Simulation summary

At the PBE0-D3(BJ) level, the gas-phase reaction BeBr2 → BeBr + Br (remark: not checked against measurements) shows a ΔH_diss(298 K) of the bond of 458.1 kJ/mol and a molar reaction entropy Δ_rS_m at 298 K and 1 bar of 130 J/(mol K).
According to ωB97M-V//ωB97X-D3(BJ), gaseous GeCl(OH2) (name: aquachlorogermanium) (remark: not checked against measurements) has an adiabatic electron affinity EA_ad (anion fragments into a weakly bound complex) of 1.21 eV.
At the HSE06 on r2SCAN geometries level, a Zn atom (bonded to 5 O; to 4 O without the defect; 2.35 Å from the defect) at interstitial H (charge +1; as a hydroxyl; nearest metals Zn at 2.3 Å, Ga at 2.4 Å, Ga at 2.7 Å, Zn at 2.8 Å and Zn at 3.2 Å) in amorphous In-Ga-Zn oxide (In:Ga:Zn = 1:1:4) (remark: such values missed their lab check; a learned potential made the glass; includes a lasting rearrangement of the glass) shows a ⁶⁷Zn quadrupole coupling constant (C_Q) of -9.3 MHz.
At the RPBE + harmonic transition-state theory on rescaled rev-vdW-DF2 geometries and vibrations level, N out-diffusion at the Ir(111) surface (the most weakly bound atom of an adsorbed layer of 5.2 N atoms/nm² (3 per cell), with the others left on the surface, from its most stable site up to 2.15 Å deep to that on the surface) (remark: not checked against measurements) shows a log₁₀(k/s⁻¹) at 200 °C of 8.7, a log₁₀(k/s⁻¹) at 300 °C of 9.5 and a log₁₀(k/s⁻¹) at 400 °C of 10.0.
At the r2SCAN ΔSCF level, a vacancy of O next to a vacancy of Y in cubic Y2O3 (space group Ia-3) (charge -1, on the Y site with 6 O at 2.25 to 2.33 Å, atom: O with 3 Y at 2.12 to 2.21 Å, 2.6 Å from the defect) (remark: such values missed their lab check) shows a change in oxygen 1s binding energy from its perfect-crystal value of -1.10 eV, an initial-state component of the oxygen 1s XPS chemical shift, referenced to the defect-free host of -1.12 eV and a ΔEB(O 1s) due to final-state effects (vs. the pristine host) of 0.02 eV.
At the ωB97M-V with measured sublimation enthalpies level, the reaction 5 Al(C2H5)3(g) + TaCl5(g) → Ta(s) + 5 Al(C2H5)2Cl(g) + 5/2 C2H4(g) + 5/2 C2H6(g) (remark: this method missed its lab check) shows a reaction enthalpy at 298 K of -2.55 eV.
At the DFT-HSE06 level, an N vacancy in a TaN(001)/amorphous Al2O3/TaN(001) stack (in the electrode's outer plane at interface 1, at a site bonded to 1 Al + 5 Ta, 8.0×10¹³ per cm²) (remark: one site in one model; includes a wider rearrangement of the stack; not checked against measurements) shows a defect formation energy for electrons exchanged with the electrode Fermi level, with respect to N2 molecules of 2.46 eV.
According to DFT-r2SCAN, an N vacancy in a stack of amorphous HfO2 between TiN(001) electrodes with 5.2 more O per nm² (in the electrode's outer plane at interface 1, at a site bonded to 1 Hf + 5 Ti, 8.6×10¹³ per cm²) (remark: one site in one model; the defect moves or rebonds away from this site) has a shortest Ti–Ti interatomic distance across the vacancy of 3.04 Å.
At the rev-vdW-DF2 on r2SCAN+rVV10 geometries level, one ruthenium atom on a free-standing, defect-free hexagonal BN monolayer (remark: the same calculation in r2SCAN+rVV10 missed its lab check; the top is a crossing of two electronic states) shows a saddle-point energy for passing through, measured from the free-atom limit of 3.80 eV.
According to CCSD(T)//ωB97X-D3(BJ), the gas-phase reaction HCl + cyclo[OSiH2OSiH2OSiH2OSiH2] → HOSiH2OSiH2OSiH2OSiH2Cl (second reactant: a molecular model of a siloxane ring of four Si; surface modeled: silica) (remark: not checked against measurements) has an enthalpy change of the reaction at 298 K of 15.5 kJ/mol.
According to PBEsol ΔSCF on r2SCAN+rVV10 geometries, a surface Si atom (bonded to H and 2 Si, and to O of the adsorbate; 0.1 Å above the adsorbate-free surface's top heavy atom) beside reacted EtCOOH (inserted into a surface Si-Si bond) on hydrogen-passivated Si(100)-2×1 surface with a single H on every dimer atom (coverage 0.85 per nm²) (remark: other products may be lower) has an EB(Si 2p3/2) (adsorbate-free surface E_vac = 0, calibrated to one experimental line) of 104.99 eV and a Si 2p3/2 core-level shift with respect to the substrate line of 1.00 eV.
According to rev-vdW-DF2, BuOH adsorbed on bare Co(0001) (coverage 1.19 per nm², intact) has a shortest bond from adsorbate O to surface Co of 2.13 Å.